First-principles data

## isolated neutral Sc–Cu diatomic system, most stable electronic state found
scalar-relativistic r²SCAN results
energy of the next electron configuration found above the lowest (1.6 Å apart): 0.02 eV
energy of the next electron configuration found above the lowest (1.8 Å apart): 0.11 eV
energy of the next electron configuration found above the lowest (2 Å apart): 0.01 eV
energy of the next electron configuration found above the lowest (2.2 Å apart): 0.11 eV

## bare Mo(110), surface Mo atom (bonded to H and 10 Mo, and to S of the adsorbate; 0.1 Å above the adsorbate-free surface's top heavy atom) beside the adsorbed product of the step EtSH → SEt* + H* (EtSH dissociates at a bond to H), coverage 0.89 per nm²
RPBE ΔSCF on r²SCAN+rVV10 geometries results
remark: its lab check passed, but had no case like this; the product may have lower forms
core-level Mo 3d5/2 binding energy (from the Fermi level, calibrated to one measured line): 227.81 eV
core-level Mo 3d5/2 binding-energy shift (relative to the substrate's own line): -0.09 eV

## a free-standing (111) film of 5 cation layers cut from polar orthorhombic (Pca21) Hf0.5Zr0.5O2, polar axis c, Hf and Zr in alternate planes, with 1 × (O replaced by 2 Cl) on each face per 45 Å² cell
r²SCAN+rVV10 results
remark: not checked against measurements; it may have no barrier to the lower form; only metastable; the k-mesh can miss a band edge
ionisation energy (polarization's positive face): 5.72 eV
ionisation energy (polarization's negative face): 7.93 eV
electron affinity (polarization's positive face): 3.14 eV
electron affinity (polarization's negative face): 5.35 eV
theoretical band gap (counting any surface states): 2.6 eV

## gas-phase dissociation HfCl2(OMe)⁻ → HfCl2⁻ + OCH3
ωB97M-V//ωB97X-D3(BJ) results
remark: not checked against measurements
dissociation energy at 0 K: 4.77 eV